At the r²SCAN+U level, FeMn₃KO₈ in Cm, No. 8 shows an effective mass of electrons of 4.90 m_e.

According to r2SCAN meta-GGA, RbHP₂O₆ in C2/c, No. 15 has an effective mass of electrons of 0.55 m_e.